- BN in R3m: r²SCAN density 3.50 g/cm³, energy above competing phases 74 meV/atom, cohesive energy 6.80 eV/atom; vs measured: BN (phase not stated): density = 2.27 g/cm³ (theoretical density); BN (zincblende, F-43m): cohesive energy = 6.8 eV per atom
- (H$_{3}$O)SbTe$_{3}$O$_{12}$ in R3m: r²SCAN density 4.64 g/cm³, energy above competing phases -1 meV/atom, cohesive energy 3.71 eV/atom
- Li3Zn3GaAs4 in P-43m: r²SCAN density 4.86 g/cm³, cohesive energy 2.70 eV/atom
- Zn$_{2}$Be$_{8}$PoTe$_{9}$ in Pm: r2SCAN+rVV10 density 5.44 g/cm³, energy above competing phases 30 meV/atom, cohesive energy 3.39 eV/atom
- LiCuO$_{2}$ in P2$_{1}$/c: r2SCAN+U density 4.67 g/cm³, energy above competing phases 26 meV/atom
- Cs2ZnGeS4 in C2: r²SCAN density 3.51 g/cm³, energy above competing phases 7 meV/atom, cohesive energy 3.42 eV/atom
- MgSeO3·2H2O in P21/c: r²SCAN density 2.92 g/cm³, energy above competing phases -5 meV/atom, cohesive energy 3.92 eV/atom
- YGe$_{2}$VTe$_{6}$ in Fdd2: r²SCAN density 5.30 g/cm³, energy above competing phases 105 meV/atom, cohesive energy 3.53 eV/atom, states at Fermi level 0.21 per eV per atom
- Hf$_{2}$Ru$_{3}$In$_{2}$ in I4/mmm: r²SCAN density 12.04 g/cm³, cohesive energy 5.72 eV/atom, states at Fermi level 0.103 per eV per atom
- α-Mg$_{2}$C$_{3}$: r2SCAN+rVV10 density 2.26 g/cm³, energy above competing phases 61 meV/atom, cohesive energy 5.29 eV/atom; vs measured: density = 2.204 g/cm³ (X-ray)
- CaSc$_{3}$Mg$_{2}$ in P$\bar{6}$m2: r2SCAN+rVV10 density 2.34 g/cm³, cohesive energy 3.00 eV/atom, states at Fermi level 0.812 per eV per atom
- CsPd$_{5}$AlS$_{2}$ in P4/mmm: r²SCAN density 7.31 g/cm³, energy above competing phases 22 meV/atom, cohesive energy 4.13 eV/atom, states at Fermi level 0.67 per eV per atom
- CdIn$_{2}$ZrS$_{6}$ in I4$_{1}$/amd: r2SCAN+rVV10 density 4.38 g/cm³, energy above competing phases 58 meV/atom, cohesive energy 4.16 eV/atom
- Cs2NaCaH5 in I4mm: r2SCAN+rVV10 density 2.79 g/cm³, energy above competing phases 84 meV/atom, cohesive energy 2.20 eV/atom
- NbP in P6$_{3}$/mmc: r²SCAN density 6.44 g/cm³, energy above competing phases 73 meV/atom, cohesive energy 5.94 eV/atom, states at Fermi level 0.48 per eV per atom; vs measured: NbP (tetragonal, I41md): density = 6.5 g/cm³ (298 K)
- Cu2BeSnS4 in I-42m: r²SCAN density 4.34 g/cm³, energy above competing phases 26 meV/atom, cohesive energy 3.93 eV/atom
- Mo$_{3}$Zn in Pm$\bar{3}$n: r²SCAN density 9.78 g/cm³, energy above competing phases 54 meV/atom, cohesive energy 4.55 eV/atom, states at Fermi level 0.62 per eV per atom
- Ti$_{2}$Mo$_{2}$Al in R$\bar{3}$m: r²SCAN density 6.53 g/cm³, energy above competing phases 148 meV/atom, cohesive energy 5.00 eV/atom, states at Fermi level 1.12 per eV per atom
- GdMnSc$_{30}$Te$_{16}$S$_{32}$ in Pmm2: r2SCAN+rVV10 density 3.86 g/cm³, energy above competing phases 45 meV/atom, cohesive energy 5.30 eV/atom
- Zr$_{6}$Cu$_{3}$Bi$_{2}$Sb$_{7}$ in P$\bar{4}$m2: r²SCAN density 8.22 g/cm³, energy above competing phases 94 meV/atom, cohesive energy 4.26 eV/atom, states at Fermi level 0.48 per eV per atom
- W2CoIn in Cmcm: r²SCAN density 13.61 g/cm³, energy above competing phases 136 meV/atom, cohesive energy 5.63 eV/atom, states at Fermi level 0.50 per eV per atom
- ScGaO3 in P63/mmc: r²SCAN density 4.91 g/cm³, energy above competing phases 14 meV/atom, cohesive energy 6.04 eV/atom
- D019 WCo$_{3}$ in P6$_{3}$/mmc: r²SCAN density 13.02 g/cm³, energy above competing phases 88 meV/atom, cohesive energy 5.45 eV/atom, states at Fermi level 0.67 per eV per atom
- Ta$_{6}$W$_{5}$Hg$_{2}$ in I4/mmm: r²SCAN density 17.37 g/cm³, cohesive energy 6.77 eV/atom, states at Fermi level 0.691 per eV per atom
- rock salt YN: r²SCAN density 5.83 g/cm³, energy above competing phases -334 meV/atom, cohesive energy 6.41 eV/atom; vs measured: density = 5.9 g/cm³, cohesive energy = 1197 kJ/mol (heats of formation)
- Ge$_{2}$WN$_{4}$ in P6$_{3}$/mmc: r2SCAN+rVV10 density 8.15 g/cm³, energy above competing phases -58 meV/atom, cohesive energy 5.50 eV/atom
- LiNd$_{3}$CuHf(SO$_{4}$)$_{4}$(TeO$_{3}$)$_{4}$ in P1: r2SCAN+U density 4.90 g/cm³, energy above competing phases 27 meV/atom
- ZnSeO$_{3}$ in Pnma: r²SCAN density 5.57 g/cm³, energy above competing phases 44 meV/atom, cohesive energy 3.65 eV/atom; vs measured: ZnSeO3 (α): density = 3.94 g/cm³
- Rb$_{6}$K$_{12}$Tm$_{5}$IrV$_{12}$O$_{48}$ in P$\bar{3}$1m: r²SCAN density 4.19 g/cm³, energy above competing phases 7 meV/atom
- Hf$_{9}$Re$_{4}$B in P6$_{3}$/mmc: r²SCAN density 14.98 g/cm³, energy above competing phases -24 meV/atom, cohesive energy 7.06 eV/atom, states at Fermi level 0.55 per eV per atom
- Pd$_{2}$CuAg in P4/mmm: r²SCAN density 10.86 g/cm³, energy above competing phases 60 meV/atom, cohesive energy 3.78 eV/atom, states at Fermi level 0.41 per eV per atom
- Hg$_{5}$Cd$_{5}$Te$_{2}$S$_{8}$ in I$\bar{4}$: r2SCAN+rVV10 density 6.43 g/cm³, energy above competing phases 35 meV/atom, cohesive energy 2.46 eV/atom